Calculated properties

formula	space group	functional	remark	result
K3Cu3Nb2Se8	C2/c	a photodiode's simulation (drift-diffusion, with HSE06's gap and AMSET on r²SCAN's bands)	-	photodiode cut-off frequency 0.21 GHz; bandwidth-efficiency product 0.21 GHz; saturation photocurrent per unit area 11.9 A/cm²; photodiode quantum efficiency (QE) at 355 nm 100 %
Sr₃Al₂N₄	Pnna, orthorhombic	a photodiode's simulation (drift-diffusion, with HSE06's gap and AMSET on r²SCAN's bands)	-	photodiode cut-off frequency 0.16 GHz; bandwidth-efficiency product 0.11 GHz; saturation photocurrent per unit area 76.0 A/cm²; photodiode quantum efficiency (QE) at 355 nm 67 %
Ba3ZnO4	R-3c	a photodiode's simulation (drift-diffusion, with HSE06's gap and AMSET on r²SCAN's bands)	for evenly absorbed light, since the calculation absorbs none	photodiode cut-off frequency 0.39 GHz; saturation photocurrent per unit area 179.5 A/cm²
BaZrN2	P4/nmm	a photodiode's simulation (drift-diffusion, with HSE06's gap and AMSET on r²SCAN's bands)	-	photodiode cut-off frequency 14.72 GHz; bandwidth-efficiency product 14.57 GHz; saturation photocurrent per unit area 6007.3 A/cm²; photodiode quantum efficiency (QE) at 430 nm 99 %